Computed values

We ran r2SCAN+rVV10 on HF-adsorbed anatase TiO2(101) (1.7 HF/nm², initially bare) (simulation cell with a 1.16 nm² cross-section parallel to the surface) (remark: from a provisional projection) and found that its ⟨ICOHP⟩ of intact Ti–O back bonds, before modification, surface Ti sites taking up 1 added F is -4.78 eV and its bond-averaged ICOHP for intact back bonds from surface Ti with 1 added F to neighboring O, after modification is -3.87 eV. We ran r2SCAN+rVV10 on initially bare a-InGaZnO4 after replacement of 3.4 O/nm² with Br (2 Br per O replaced) (simulation cell with a 1.16 nm² cross-section parallel to the surface) (remark: a rebuilt layer, which a real surface needn't reach; from a provisional projection; one patch of a glass that a learned potential made) and found that its ⟨ICOHP⟩ of intact Ga–O back bonds, before modification, surface Ga sites taking up 1 added Br is -5.82 eV and its bond-averaged ICOHP for intact back bonds from surface Ga with 1 added Br to neighboring O, after modification is -5.62 eV. When an initially clean α-Al2O3(0001) slab in which 5.1 oxygen atoms per nm² have each been exchanged for 2 Br (simulation cell with a 1.37 nm² cross-section parallel to the surface) is calculated with r2SCAN+rVV10 (remark: a rebuilt layer, which a real surface needn't reach; from a provisional projection), the ⟨ICOHP⟩ of intact Al–O back bonds, before modification, surface Al sites taking up 1 added Br is -5.53 eV and the bond-averaged ICOHP for intact back bonds from surface Al with 1 added Br to neighboring O, after modification is -5.09 eV. We ran r2SCAN+rVV10 on initially bare a-HfO2 after replacement of 10.0 O/nm² with F (2 F per O replaced) (simulation cell with a 1.20 nm² cross-section parallel to the surface) (remark: a rebuilt layer, which a real surface needn't reach; from a provisional projection; one patch of a glass that a learned potential made; the slab may be too thin) and found that its ⟨ICOHP⟩ of intact Hf–O back bonds, before modification, surface Hf sites taking up 1 added F is -4.35 eV and its bond-averaged ICOHP for intact back bonds from surface Hf with 1 added F to neighboring O, after modification is -4.43 eV. When α-cristobalite SiO2(101) with an initial single-silanol density of 4.9 nm⁻², following HF adsorption at 4.9 nm⁻² (simulation cell with a 1.63 nm² cross-section parallel to the surface) is calculated with r2SCAN+rVV10 (remark: from a provisional projection), the ⟨ICOHP⟩ of intact Si–O back bonds, before modification, surface Si sites taking up 1 added F is -8.98 eV and the bond-averaged ICOHP for intact back bonds from surface Si with 1 added F to neighboring O, after modification is -9.15 eV.